Computed values

At the r2SCAN+rVV10//rev-vdW-DF2 level, atomic I coadsorbed with 4.9 preadsorbed C2H5 per nm² on Ru(0001) (1.02 nm² cell) (remark: the same calculation in rev-vdW-DF2 missed its lab check on clean surfaces; the layer has a lower arrangement that the search missed; the search may have missed a lower arrangement of the layer) shows an adsorption energy, with more negative values meaning stronger binding of -3.61 eV and a weakening of adsorption relative to the clean surface (positive if weaker) of 0.30 eV.